formula  case  theory  result
wurtzite AlN  Al monovacancy next to Ge incorporated on the Al sublattice (VAl–GeAl), charge +1, spin 3/2, about Cs symmetry, nucleus: N with 3 Al at 1.88 to 1.89 Å, with the most spin, mean of 2 alike  PBEsol on HSE06 geometries  isotropic ¹⁴N hfcc 6.99 MHz; ¹⁴N anisotropic hyperfine constant b (A∥ = a + 2b) 10.4 MHz; C_Q(¹⁴N) 4.57 MHz; Voronoi spin population of the atom 0.707 electrons
h-BN  Mg incorporated on the B sublattice next to a B-on-N antisite (MgB–BN), at the measured lattice, charge +2, spin 1/2, about Cs symmetry, nucleus: N with 4 B at 1.53 to 1.62 Å, 1.62 Å from the atom with the most spin  HSE06  isotropic ¹⁴N hfcc 9.89 MHz; ¹⁴N anisotropic hyperfine constant b (A∥ = a + 2b) 1.65 MHz; C_Q(¹⁴N) 0.96 MHz; quadrupolar asymmetry parameter η_Q 0.11; Voronoi spin population of the atom 0.028 electrons; local s-channel spin population (PAW-sphere projection) 0.003 electrons